DFT results

formula & system & functional & remark & core-level C 1s binding-energy shift (relative to C bonded to H, 2 C and Hf in gaseous HfCp(NMe2)3, after adding the adsorbate-free surface's work function) [eV] \\
\hline
adsorbate-free Cu(100) & C atom (bonded to H, 2 C and Hf; one of 5 alike) of intact adsorbed HfCp(NMe2)3, coverage 0.99 per nm² & PBEsol ΔSCF on r2SCAN+rVV10 geometries & not checked against measurements; the hole is probably overscreened in this small cell; a charge-transfer final state, so the main line may lie higher & 0.15 \\